DFT results

When Ba3GeS4 (Pm-3m, no. 221) is calculated with HSE06@PBE (remark: doubtful: the k-mesh, or the interpolation on it, may be too coarse), the theoretical band gap is 1.94 eV.